Calculated properties

| Formula | Space group | Case | Method | Remark | Result |
|---|---|---|---|---|---|
| (010) La₂Mn₂CGe₂ surface | C2/m, No. 12 | slab thickness = 8.2 Å | HISS | - | electronic density of states near the Fermi level (within about 0.2 eV) 0.269 states/eV per atom; spin polarization ratio near the Fermi energy 43.58 %; maximum spin magnetic moment on a single atom 3.476 Bohr magnetons |
| (100) CrB-type tungsten monoboride surface | - | slab thickness = 7.9 Å | r²SCAN | - | electronic density of states near the Fermi level (within about 0.2 eV) 0.455 states/eV per atom |
| AuAg5 | P4/mmm | - | TM | - | electronic density of states near the Fermi level (within about 0.2 eV) 0.258 states/eV per atom |
| (101̄0) La₂Pd₆Sn surface | P3̄m1, No. 164 | slab thickness = 9.9 Å | rev-vdW-DF2 | doubtful | electronic density of states near the Fermi level (within about 0.2 eV) 0.647 states/eV per atom |
| (110) Ba₂SrCa surface | F4̄3m, No. 216 | slab thickness = 16.6 Å | LDA | doubtful | electronic density of states near the Fermi level (within about 0.2 eV) 1.552 states/eV per atom |
| CrMoCN | P3m1 | - | PBEsol | - | electronic density of states near the Fermi level (within about 0.2 eV) 0.383 states/eV per atom; shear modulus (VRH average) 259.4 GPa; isotropic Young's modulus in the Voigt–Reuss–Hill (VRH) scheme 629.9 GPa; C11 659.9 GPa; C12 179.0 GPa; C13 203.8 GPa |
| Y₅RuIr₄ | P4/mmm, No. 123 | - | PBEsol | doubtful | electronic density of states near the Fermi level (within about 0.2 eV) 0.492 states/eV per atom |
| (112̄0) CoCuSnBi surface | P3m1, No. 156 | slab thickness = 4.1 Å | r2SCAN+rVV10 | doubtful | electronic density of states near the Fermi level (within about 0.2 eV) 0.534 states/eV per atom |
| Ti2WNi | P4/mmm | (110) surface, 6.6 Å film | r2SCAN+rVV10 | - | electronic density of states near the Fermi level (within about 0.2 eV) 1.337 states/eV per atom |
| Pd4Al | P213 | (001) surface, 13.2 Å film | PBEsol | - | electronic density of states near the Fermi level (within about 0.2 eV) 0.612 states/eV per atom |
| ZrRuSb | F-43m | - | r2SCAN+SOC | - | electronic density of states near the Fermi level (within about 0.2 eV) 1.300 states/eV per atom; ⟨vF⟩ 2.869 10⁵ m/s |
| CrIr2Zn | P4/mmm | - | HSE06 | - | electronic density of states near the Fermi level (within about 0.2 eV) 0.473 states/eV per atom; ⟨vF⟩ 6.575 10⁵ m/s |
| Hf₃Se₄ | C2/m, No. 12 | - | rev-vdW-DF2 | - | electronic density of states near the Fermi level (within about 0.2 eV) 0.499 states/eV per atom |
| Ba5Ga | P4/mmm | - | HSE06 | - | electronic density of states near the Fermi level (within about 0.2 eV) 1.139 states/eV per atom |
| (010) VCr₅ surface | Cmmm, No. 65 | slab thickness = 12.0 Å | rev-vdW-DF2 | - | electronic density of states near the Fermi level (within about 0.2 eV) 0.832 states/eV per atom |
| (112̄0) BaGaAl surface | P6̄m2, No. 187 | slab thickness = 8.9 Å | vdW-DF-C09 | doubtful | electronic density of states near the Fermi level (within about 0.2 eV) 0.563 states/eV per atom |